First-principles data

When the NV⁻ center in 3C-SiC (2.4% ¹³C, 2% ²⁹Si) with a side Ge atom under (−2, −2, 0)% strain is calculated with r²SCAN broken-symmetry total energies, the singlet–triplet splitting E(singlet) − E(triplet) is 0.20 eV.
We ran r²SCAN with broken-symmetry determinants on NV⁻ in diamond at (−0.4, −0.4, 0)% strain and found that its singlet–triplet splitting E(singlet) − E(triplet) is 0.29 eV.